rearranged configuration of F-bearing a-SiO2 after HF adsorption at 4.1 molecules/nm², A = 1.45 nm² per surface cell | rev-vdW-DF2//r2SCAN+rVV10 (remark: a rebuilt layer, which a real surface needn't reach; one patch of a glass that a learned potential made) | change in the vacuum level from the unmodified surface, with potentials aligned deep in the slab: -0.03 eV
OH/H-terminated AlN(10-10) (OH on every top Al, H on every top N) with 8.6 HCl nm⁻² adsorbed, A = 0.93 nm² per surface cell | HSE06//r2SCAN+rVV10 (remark: a rebuilt layer, which a real surface needn't reach; the starting surface has a lower form) | change in the vacuum level from the unmodified surface, with potentials aligned deep in the slab: 0.66 eV
(001)-oriented anatase-phase TiO2 with HCl adsorbed on its previously bare surface at an areal density of 10.9 nm⁻², A = 1.28 nm² per surface cell | rev-vdW-DF2//r2SCAN+rVV10 (remark: a rebuilt layer, which a real surface needn't reach; the starting surface has a lower form) | change in the vacuum level from the unmodified surface, with potentials aligned deep in the slab: 1.14 eV
Br-adsorbed GaAs(110) (θ = 17.7 Br/nm², initially adsorbate-free surface), A = 1.35 nm² per surface cell | rev-vdW-DF2//r2SCAN+rVV10 (remark: a lower structure may exist; a rebuilt layer, which a real surface needn't reach; r2SCAN+rVV10 missed its lab check on level shifts) | change in the vacuum level from the unmodified surface, with potentials aligned deep in the slab: 0.60 eV
fluorinated rutile GeO2(110), with 5.6 terminal F and 5.6 bridging F per nm², after replacing 0.9 O per nm² by 2 F each, 1.07 nm² cell | rev-vdW-DF2//r2SCAN+rVV10 (remark: a rebuilt layer, which a real surface needn't reach; sensitive to the slab's thickness) | change in the vacuum level from the unmodified surface, with potentials aligned deep in the slab: -0.24 eV
Ge(110), with one H on each top Ge atom, after replacing 6.6 H per nm² by Br, 1.36 nm² cell | HSE06//r2SCAN+rVV10 (remark: r2SCAN+rVV10 missed its lab check on level shifts) | change in the vacuum level from the unmodified surface, with potentials aligned deep in the slab: 1.36 eV
initially pristine α-Al2O3(1-102) after substitution of 2 F for each of 4.1 O atoms per nm², A = 1.22 nm² per surface cell | r2SCAN+rVV10 (remark: a rebuilt layer, which a real surface needn't reach) | change in the vacuum level from the unmodified surface, with potentials aligned deep in the slab: 1.56 eV
β-Si3N4(10-10) after N → 3 Br substitution at 3.0 sites/nm² on the clean surface, A = 1.32 nm² per surface cell | rev-vdW-DF2//r2SCAN+rVV10 (remark: a rebuilt layer, which a real surface needn't reach; this coverage is unstable against its neighbours, or a lower structure was missed) | change in the vacuum level from the unmodified surface, with potentials aligned deep in the slab: -0.27 eV
partially F-substituted Si(100)-(2×1):Br (one Br per dimer atom, 3.4 Br nm⁻² exchanged for F), A = 1.18 nm² per surface cell | RPBE//r2SCAN+rVV10 (remark: r2SCAN+rVV10 missed its lab check on level shifts) | change in the vacuum level from the unmodified surface, with potentials aligned deep in the slab: 0.33 eV
GaN(10-10), with one F on each top Ga and one H on each top N, after adsorbing 6.1 HF per nm², 0.99 nm² cell | rev-vdW-DF2//r2SCAN+rVV10 (remark: a rebuilt layer, which a real surface needn't reach) | change in the vacuum level from the unmodified surface, with potentials aligned deep in the slab: 0.69 eV
initially clean monoclinic WO3(001) with 1.8 HCl per nm² adsorbed, A = 1.08 nm² per surface cell | r2SCAN+rVV10 | change in the vacuum level from the unmodified surface, with potentials aligned deep in the slab: 0.04 eV